Simulation summary

- Ga<sub>3</sub>PAsSb (P3m1, #156), As<sub>Ga</sub><sup>0</sup> (next to 3 P and 1 Sb), 24-atom cell, chemical potentials of the pure elements: LDA formation energy 1.84 eV
- GaS, v<sub>S</sub><sup>0</sup> in a sheet, 36-atom supercell, S-rich conditions: PBE (remark: doubtful: it includes the strain energy of another functional's geometry) formation energy 2.64 eV
- NbTaTi2Si4 (Pmmm), neutral Ti vacancy (next to 8 Si and 4 Ta), 32-atom cell, from the pure elements: PBEsol formation energy 2.28 eV
- Co3NiSi8 (Pmmm), neutral Co vacancy (site 1 of 2), 24-atom cell, from the pure elements: LDA (remark: doubtful: it includes the strain energy of another functional's geometry) formation energy 3.04 eV
- TaNbC (P3m1, #156), Ta<sub>Nb</sub><sup>0</sup>, 27-atom cell, chemical potentials of the pure elements: PET-MAD-S 1.6 (machine-learned potential) formation energy -0.15 eV
- ordered Cs<sub>0.25</sub>Rb<sub>0.75</sub>H (Pm-3m, #221), v<sub>H</sub><sup>0</sup> (next to 2 Cs and 4 Rb), 32-atom cell, chemical potentials of the pure elements: PBEsol formation energy 0.88 eV
- NiGa<sub>2</sub>S<sub>4</sub>, v<sub>Ni</sub><sup>0</sup> in a sheet, 28-atom cell, chemical potentials of the pure elements: MACE-MPA-0 (machine-learned potential) formation energy 1.09 eV
- PtNiCuAl<sub>3</sub> (I4/mmm, #139), Pt<sub>Ni</sub><sup>0</sup> (site 2 of 2), 24-atom cell, chemical potentials of the pure elements: MACE-MPA-0 (machine-learned potential) formation energy -0.50 eV
- InGaAlAs<sub>3</sub> (P3m1, #156), In<sub>Ga</sub><sup>0</sup>, 24-atom cell, chemical potentials of the pure elements: PET-MAD-S 1.6 (machine-learned potential) formation energy 0.15 eV
- CuGeAs (F-43m, #216), N<sub>i</sub><sup>0</sup>, 24-atom cell, chemical potentials of the pure elements: r2SCAN (remark: doubtful: it includes the strain energy of another functional's geometry) formation energy 2.21 eV
- Ge<sub>11</sub>Si (P1, #1), v<sub>Ge</sub><sup>0</sup> (site 7 of 11), 24-atom supercell, Si-rich conditions: optB88-vdW (remark: doubtful) formation energy 1.96 eV
- FePtNi (Cm, #8), v<sub>Ni</sub><sup>0</sup> (next to 3 Fe, 3 Ni and 6 Pt), 36-atom cell, chemical potentials of the pure elements: PBE formation energy 1.43 eV
- hexagonal diamond Si, Li<sub>i</sub><sup>0</sup>, 36-atom cell, chemical potentials of the pure elements: optB86b-vdW (remark: doubtful: it includes the strain energy of another functional's geometry) formation energy 0.24 eV
- δ-AuSn (P6<sub>3</sub>/mmc, #194), v<sub>Au</sub><sup>0</sup>, 32-atom supercell, Au-rich conditions: TPSS (remark: doubtful: it includes the strain energy of another functional's geometry) formation energy 0.36 eV
- maldonite (Au<sub>2</sub>Bi), v<sub>Bi</sub><sup>0</sup>, 24-atom supercell, Au-rich conditions: PBEsol (remark: doubtful) formation energy 0.99 eV
- ZrNBr (Pmmn, #59), v<sub>N</sub><sup>0</sup>, 24-atom cell, chemical potentials of the pure elements: r2SCAN+D3(BJ) formation energy 4.25 eV